r2SCAN run on (100) Ni3PdSi4 surface (space group P21/m, monoclinic), terminated by Pd (out of Ni2Pd2) over Si finished: workfunction = 4.6 eV
r2SCAN run on HoRh2Si2 (space group I4/mmm), (001) surface, ending in Si over 2 Rh finished: workfunction = 4.7 eV
r2SCAN run on LaNiPtGa2 (space group P4/nmm), (001) surface, ending in half a plane of La over Pt finished: workfunction = 2.4 eV
r2SCAN run on (11-21) LaMgAg surface (space group P-62m, hexagonal), terminated by half a layer of Mg over half a layer of Ag and La finished: workfunction = 3.3 eV
r2SCAN run on SrRu2SiP (space group I4mm), (101) surface, ending in half a plane of Sr over Ru and P finished: workfunction = 2.8 eV
r2SCAN run on (10-11) K8Na3Tl13 surface (space group R-3m, rhombohedral), terminated by Na over 2 K finished: workfunction = 2.1 eV
r2SCAN run on (110) SrMg4Ge2 surface (space group P42/mnm, tetragonal), terminated by 2 Mg over Mg2Ge finished: workfunction = 3.3 eV
r2SCAN run on SrCaPd2Zn (space group Imm2), (001) surface, ending in Ca over Pd2Zn finished: workfunction = 2.3 eV
r2SCAN run on (110) ZrNi4Sn surface (space group F-43m, cubic), terminated by 2 Ni over ZrNi2Sn finished: workfunction = 4.3 eV
r2SCAN run on (11-21) LaCuIn surface (space group P-62m, hexagonal), terminated by CuIn over La finished: workfunction = 3.7 eV
r2SCAN run on (001) Zr4NbC5 surface (space group I4/mmm, tetragonal), terminated by ZrC over ZrC and NbC finished: workfunction = 3.8 eV
r2SCAN run on (11-21) YNiAl surface (space group P-62m, hexagonal), terminated by 2 Ni over 2 Y finished: workfunction = 3.4 eV
r2SCAN run on (110) MgRu2Ga2 surface (space group P4/mbm, tetragonal), terminated by 2 Mg over Ru finished: workfunction = 3.2 eV
r2SCAN run on (10-10) HoCuPb surface (space group P63mc, hexagonal), terminated by CuPb over 2 Ho finished: workfunction = 4.5 eV
r2SCAN run on C15 CaNi2 (space group Fd-3m), (110) surface, ending in Ni over CaNi finished: workfunction = 3.9 eV
r2SCAN run on (100) TmRuGe surface (space group Pnma, orthorhombic), terminated by Tm over Ru finished: workfunction = 2.8 eV
r2SCAN run on CuZnCr4Se8 (space group F-43m), (110) surface, ending in 2 Se over 2 Cr finished: workfunction = 5.7 eV
r2SCAN run on BaNb4O6 (space group P4/mmm), (001) surface, ending in 2 O over Nb finished: workfunction = 3.1 eV
r2SCAN run on (010) Cu2ZnGeTe2S2 surface (space group Fmm2, orthorhombic), terminated by Cu2Te2 over ZnGeS2 finished: workfunction = 5.1 eV
r2SCAN run on (100) RuSbAs surface (space group Pmn21, orthorhombic), terminated by RuSbAs over RuSbAs finished: workfunction = 4.5 eV
r2SCAN+rVV10 run on (110) Cu2CdSnTe4 surface (space group I-42m, tetragonal), terminated by Cu2Te2 over CdSnTe2 finished: workfunction = 5.3 eV
r2SCAN run on (101) LaPtAl surface (space group Pnma, orthorhombic), terminated by La over Pt finished: workfunction = 2.5 eV
r2SCAN run on (10-11) ZrNbC2 surface (space group R-3m, rhombohedral), terminated by half a layer of Zr over C finished: workfunction = 2.3 eV
r2SCAN run on (010) double perovskite Sr2LuIrO6 surface, terminated by O over O finished: workfunction = 4.3 eV